Calculated properties

* Cd$_7$S$_2$Se$_2$Te$_3$ in R3m: DFT (r2SCAN) density 5.425 g/cm³, mean distance to the nearest neighbour 2.656 Å, lattice constant a 4.413 Å, lattice constant c 75.77 Å, mean distance from the Cd site to its 4 nearest neighbours 2.708 Å
* strontium silver gallium germanide (SrAg$_2$GaGe) in I4mm: vdW-DF-cx volume 21.4 Å³ per atom
* cobalt silver telluride (CoAgTe$_4$) in P2/m, under 1.5 GPa pressure: hybrid DFT (HSE06) volume 24.8 Å³ per atom
* LaSi$_2$NbO$_8$ in I$\bar{4}$: DFT (r2SCAN) calculated band gap 2.78 eV
* tungsten titanium oxide (WTi$_2$O$_6$) in C2: DFT (r2SCAN) calculated band gap 0.00 eV
* marcasite-type NiSe$_2$: DFT (r2SCAN) density of states within about 0.2 eV of the Fermi level 0.595 states/eV per atom
* NiRu in P4/mmm: DFT (r2SCAN) density 11.02 g/cm³, mean distance to the nearest neighbour 2.570 Å, lattice constant a 2.570 Å, lattice constant c 3.646 Å, mean distance from the Ru site to its 12 nearest neighbours 2.573 Å
* Ti$_4$SnC$_2$Se in P$\bar{6}$m2: TPSS density of states within about 0.2 eV of the Fermi level 0.449 states/eV per atom
* Ir$_3$Cu intermetallic in P4/mmm: hybrid DFT (HSE06) calculated band gap 0.00 eV
* TaAu$_2$ intermetallic in P6$_3$/mmc, constrained to the TaRh$_2$ lattice: WC density of states within about 0.2 eV of the Fermi level 0.550 states/eV per atom
* Zn5S3Te2 in C2: DFT-PBEsol formation energy -0.62 eV per atom
* TaO in R-3m, at 8 GPa: hybrid DFT (HSE06) calculated band gap 0.00 eV
* ordered InP$_{0.6}$Sb$_{0.4}$ in I$\bar{4}$m2: DFT (r2SCAN) volume 29.3 Å³ per atom
* ordered Cd$_{0.2}$Zn$_{0.8}$Se$_{0.4}$Te$_{0.6}$ in R3m: HISS+SOC electron effective mass 0.14 electron masses
* EuBi$_2$O$_4$I in P4/mmm: DFT (r2SCAN) largest spin moment on one atom 5.891 μB
* silver mercury gallium sulfide (AgHg$_2$GaS$_4$) in I$\bar{4}$2m, biaxially strained by +2% in the (001) plane, cell otherwise fixed: hybrid DFT (HSE06) (remark: without LO-TO splitting) highest zone-center phonon 320 cm⁻¹